Computed values

Crystal & Case & Method & Remark & C_Q (e²qQ/h) of ¹⁷O [MHz] \\
\hline
amorphous GaZnO_x (Ga/Zn = 5/1) & O atom (bonded to 2 Ga and 1 Zn; 3.06 Å from the defect) at an O vacancy holding one H (charge +1; as H on metal; the missing O was bonded to 2 Ga and 1 Zn; nearest metals Ga at 2.0 Å, Ga at 2.0 Å, Zn at 2.6 Å, Ga at 3.1 Å and Ga at 3.3 Å) & HSE06 on r2SCAN geometries & such values missed their lab check; a learned potential made the glass & 6.57 \\